Formula, Case, Method, Remark, Depth of the (+1/-1) level below the conduction band edge with each charge state at its most stable site and only the hydride counted at -1 [eV], "E_CBM − ε(+1/-1), each charge state in its own ground-state site [eV]"
hydrogen interstitial (H_i) in amorphous In-Hf oxide with In:Hf = 5:1, 155-atom model no. 2, DD-PBE0, a learned potential made the glass; not checked against measurements, -0.67, -0.47